SevenNet-l3i5 (machine-learned potential) predicts that trigonal Ge2O6Sn [P-31m] has a bulk elastic modulus of 183 GPa.

SevenNet-0 (machine-learned potential) predicts that orthorhombic HfSn2V2Zr [Cmcm] (remark: doubtful: it relaxed to a cell whose proportions differ from the given one's by over 8%) has a bulk elastic modulus of 86 GPa.

MACE-MPA-0 (machine-learned potential) gives orthorhombic CGe3Si3Zr [Pmm2] a bulk elastic modulus of 75 GPa.

vdW-DF-cx predicts that tetragonal Br2ClILi4 [I-4] has a bulk elastic modulus of 18 GPa.

PET-OMat-S (machine-learned potential) predicts that tetragonal As5In4Y [I-4m2] has a bulk elastic modulus of 48 GPa.

PBEsol predicts that orthorhombic SSeSn [I212121] has a bulk elastic modulus of 13 GPa.

PBEsol gives cubic LiOsSnV [F-43m] a bulk elastic modulus of 177 GPa.

PET-OMat-S (machine-learned potential) gives rhombohedral ordered In0.2Ga0.8P [R3m] a bulk elastic modulus of 71 GPa.

PET-OMat-S (machine-learned potential) gives tetragonal Co2Fe2NiPt [P4/mmm] a bulk elastic modulus of 178 GPa.

PET-OMat-S (machine-learned potential) predicts that AuInTe4 [C2/m] has a bulk elastic modulus of 21 GPa.

PET-OMAD-S (machine-learned potential) gives orthorhombic CaGeMg [Pnma] a bulk elastic modulus of 47 GPa.

PBEsol predicts that tetragonal ordered Zr2As0.75P0.25 [I4mm] has a bulk elastic modulus of 138 GPa.

PBEsol gives ScSbS2 [C2/c] a bulk elastic modulus of 64 GPa.

PBEsol predicts that tetragonal BaFScTe2 [P4/mmm] has a bulk elastic modulus of 55 GPa.

SevenNet-0 (machine-learned potential) predicts that tetragonal CaCu3Ti2 [P4/mmm] has a bulk elastic modulus of 84 GPa.

PBEsol gives cubic Ir7Ru [Fm-3m] a bulk elastic modulus of 384 GPa.

PBEsol predicts that trigonal HfNi2P2 [P-3m1] has a bulk elastic modulus of 180 GPa.

PET-MAD-S 1.6 (machine-learned potential) predicts that tetragonal AsCdCs [P4/nmm] has a bulk elastic modulus of 20 GPa.

PET-MAD-S 1.6 (machine-learned potential) gives orthorhombic BiInPb2S5 [Cmc21] (remark: doubtful: it relaxed to a cell whose proportions differ from the given one's by over 8%) a bulk elastic modulus of 26 GPa.

PBEsol predicts that BaMnGa2Ge [P4/mmm] has a bulk elastic modulus of 83 GPa.

PET-OMat-S (machine-learned potential) gives tetragonal ordered Cd0.8Hg0.2Se [I-4m2] a bulk elastic modulus of 44 GPa.

HSE06 gives monoclinic Al3Ba2Cu6Sr [C2/m] a bulk elastic modulus of 50 GPa.

MACE-MPA-0 (machine-learned potential) predicts that monoclinic ordered ZnTe0.5Se0.5 [Cm] (remark: doubtful: this method may have relaxed the cell to another structure than the given one) has a bulk elastic modulus of 21 GPa.

PBE0 predicts that monoclinic Al8CaCdO14 [C2] has a bulk elastic modulus of 131 GPa.